DFT results

With SevenNet-0 (machine-learned potential), we obtain for the (001) surface of ZnVO3 (space group Pnma) (5.0 Å film) a surface energy of 0.7 J m⁻².
With optPBE-vdW, we obtain for the rhombohedral ordered Cd₀.₆Zn₀.₄S₀.₄Se₀.₆ (112̄0) surface (space group R3m, #160) (4.1 Å film) (remark: doubtful: it includes the strain energy of another functional's geometry) a surface energy of 0.3 J m⁻².
With GGA-PBEsol, we obtain for the (010) surface of AuAl (space group Pnma) (5.3 Å film) a surface energy of 1.2 J m⁻².
With DFT-LDA, we obtain for the (001) surface of TiTa (space group P4/nmm) (19.3 Å film) (remark: doubtful: it includes the strain energy of another functional's geometry) a surface energy of 1.8 J m⁻².